According to r2SCAN+rVV10, a surface N atom (bonded to 4 Al; 0.1 Å below the adsorbate-free surface's top heavy atom) beside the adsorbed product of the step MoO2Cl2 → MoO2Cl* + Cl* on bare (101̄0) face of AlN (adsorbate coverage of 1.08 per nm²) (remark: the product may have lower forms) has a shortest bond length N-Al of 1.87 Å and a longest bond length N-Al of 1.93 Å.

According to ωB97M-V//ωB97X-D3(BJ), the gas-phase dissociation InF3(py)⁻ → InF2(py)⁻ (as loosely held pieces) + F (py: pyridine) (remark: not checked against measurements) has a dissociation energy at 0 K of 3.59 eV.

According to r2SCAN on HSE06 geometries, the C_Al–V_Al complex in alpha-Al₂O₃ in R3̄c (charge +3, spin 5/2, about C1 symmetry, nucleus: O with 4 Al at 1.87 to 1.98 Å, 4.9 Å from the atom with the most spin, mean of 2 alike) (remark: in a test radical the isotropic part was over 25% off the all-electron value) has an isotropic ¹⁷O hyperfine coupling a of -6.36 MHz and an axial ¹⁷O hyperfine coupling b (A∥ = a + 2b) of -5.07 MHz.

According to HSE06 on r2SCAN geometries, an O atom (bonded to 1 In and 2 Ga at 1.82 to 2.22 Å) in amorphous In-Ga mixed oxide with a molar In-to-Ga ratio of 1:5 (non-defective cell, melt-quench realization 2) (remark: such values missed their lab check; a learned potential made the glass) has a quadrupole coupling C_Q of ¹⁷O of 5.37 MHz.

At the r2SCAN ΔSCF on HSE06 geometries level, an N atom (bonded to 1 H at 1.01 Å and 2 Si at 1.71 to 1.74 Å; 2.9 Å into the amorphous Si3N4 from the interface) in a stack of SiO₂ over Si₃N₄ (remark: atoms' shifts narrowly missed their lab check; one small model of the interface) shows a core-level N 1s binding-energy shift (relative to the mean line inside the amorphous Si3N4) of 0.41 eV.

At the r2SCAN+rVV10 level, a tetragonal BaTiO₃(001) thin film (space group P4mm) with rhodium (001) top and bottom electrodes shorted together (17 cation planes thick, ending in TiO2, fcc Rh strained to fit the film, abrupt single-domain model, planes counted from the interface that the polarization points away from) (remark: not checked against measurements) shows an out-of-plane polar cation-anion offset in cation plane 13 of 0.10 Å, an out-of-plane polar cation-anion offset in cation plane 14 of 0.08 Å, an out-of-plane polar cation-anion offset in cation plane 15 of 0.09 Å, an out-of-plane polar cation-anion offset in cation plane 16 of 0.06 Å and an out-of-plane polar cation-anion offset in cation plane 17 of 0.10 Å.

According to optB86b-vdW, a 4-layer stack of InSe in AbbA BccB CaaC AbbA stacking (sites lettered from the bottom, anions in capitals) (remark: not checked against measurements) has a lattice constant (fixed at the lone layer's) of 4.022 Å, an interlayer binding energy (per interface) of 18.83 meV/Å², an electrostatic potential step (vacuum above minus below) of -20.9 mV and an out-of-plane 2D polarization (positive upward) of -0.185 pC/m.

At the ωB97M(2) with measured sublimation enthalpies level, the reaction Ir(EtCp)(chd)(g) + 26 H2O(g) → Ir(s) + 13 CO2(g) + 69/2 H2(g) (chd: 1,3-cyclohexadiene) (remark: the same calculation in ωB97M-V missed its lab check) shows a reaction enthalpy at 298 K of 10.73 eV.

At the HSE06 (relaxed in HSE06) level, an interstitial N₂ molecule in amorphous In-Ga-Zn oxide (In:Ga:Zn = 3:1:2) (void-adjacent site average, E_F = E_CBM, vs. N₂(g)) (remark: a learned potential made the glass; not checked against measurements; without dispersion) shows a formation energy (charge 0) of 1.42 eV.

At the RPBE level, one adsorbed Cu atom at a step along the close-packed direction of Cu(100) with an alternating Cu–Si edge (remark: the added element's arrangement is assumed) shows an energy at the step's foot relative to the terrace of -0.257 eV.

According to B3LYP-D4/C-PCM, the fourth transition state in the aqueous cleavage of the Si-N bond of Si(NHSiH3)2(OH)-NHSiH3 (a cluster model of silicon nitride) by water (helped by H2SO4) (3 further explicit waters, etchant at 1 mol/L, its parts already together, associative path; at this point: Si-N breaks) has a Si-N distance (bond to the leaving group) of 2.556 Å and a magnitude of the imaginary frequency of 125 cm-1.

According to rev-vdW-DF2, CH₃C(CH₂)OH* → CH₃C(CH)OH* + H* on Al/Rh-terminated RhAl(110) has a C-H distance in the transition state (breaking bond) of 1.68 Å, a magnitude of the transition state's imaginary frequency (rigid slab) of 748 cm-1, a net Bader charge on the adsorbate in the transition state of -0.59 e and a zero-point correction to the forward barrier of -0.15 eV.